Calculated properties

luzonite Ga3AlAs4, Al-site Sr (Sr(Al)), ordered structure, atoms exchanged with the bulk elements; rev-vdW-DF2 with HSE06 band edges (remark: a lower state may be missing; not converged with the cell's size; not checked against measurements); formation energy with Fermi level in mid gap 1.54 eV; most stable charge with Fermi level in mid gap -1 e